Formula; Space group; Case; Functional; Remark; Result
Ba2MgCl4I2; I4/mmm; -; DFT-PBEsol; -; hole mass (harmonic mean over directions) 1.269 m_e
CdPbSTe; P3m1; -; DFT-r2SCAN; -; hole mass (harmonic mean over directions) 0.424 m_e
InGa3Al4N8; Cm; +1.5% uniaxial strain along [001]; DFT-r2SCAN; -; "hole mass (harmonic mean over directions) 0.816 m_e; energy relative to the unstrained cell 2.270 meV/atom; uniaxial stress, positive in tension 4.412 GPa"
InGa5Al2Se8; P3m1; +3% biaxial strain in the (0001) plane; r2SCAN+D3(BJ); -; hole mass (harmonic mean over directions) 0.254 m_e
NaBiSn2O6; P4mm; at the lattice parameters of NaBiTi2O6; DFT-PBE; doubtful; hole mass (harmonic mean over directions) 0.902 m_e
ScGe2SbTe5; P3m1; -; DFT (LDA); -; hole mass (harmonic mean over directions) 0.135 m_e
HfZrO4 (HZO); Pc; -; DFT (LDA); -; hole mass (harmonic mean over directions) 1.917 m_e
AgLiSb2F12; R-3m; -; DFT-PBEsol; doubtful; hole mass (harmonic mean over directions) 4.828 m_e